GeBiSbTe4 (R-3m): calculated and measured properties

Band gap
- calculated, r²SCAN+rVV10: 0.49 eV
- calculated, r²SCAN: 0.59 eV
- calculated, LDA: 0.25 eV
- calculated, r²SCANh: 0.89 eV
- calculated, rVV10: 0.39 eV
- calculated, HSE03: 0.64 eV
- calculated, GGA-PBEsol: 0.47 eV
- experiment: 0.2 eV (trigonal)